hexagonal InP (space group P63mc), (11-20) IDB*, image separation of 30 Å by HSE06 on r²SCAN geometries (remark: not checked against measurements; a shift away from the gap comes only from the repetition) => calculated narrowing of the energy gap Eg -0.033 eV, ΔE_VBM (E_VBM minus that of the perfect crystal) -0.007 eV, conduction band minimum relative to that of the pristine bulk 0.026 eV